DFT results

HfGeO4 (hafnium germanate) (C2/c), Pb_Hf, substitution level 1/4 by DFT-LDA (remark: doubtful: it includes the strain energy of another functional's geometry) → substitution energy E_sub 9.29 eV
TaWSSe3 (P3m1), Ga substituting for W (next to 6 Se), 1 in 6 by PET-MAD-S 1.6 (machine-learned potential) (remark: doubtful: it includes the strain energy of another functional's geometry) → substitution energy E_sub 2.79 eV